Calculated properties

Within DFT (PBEsol), tetragonal (P42/nmc) ZrO2:Ca with Ca at a cation-site fraction of 6.25% and compensating V_O at an O-site fraction of 3.12% (film constrained in plane to the (001) net of the polar phase, biaxially strained by -2%, own lowest-energy orientation, alloy modeled by one Zr30Ca2O62 SQS) (remark: the same calculation in r2SCAN+rVV10 missed its lab check; the monoclinic phase is strongly distorted) is found to have an energy relative to the monoclinic film of -21.4 meV per formula unit.